When Rb2CdPb (Cmcm) is calculated with r2SCAN meta-GGA, the cell volume per atom is 43.0 A^3/atom.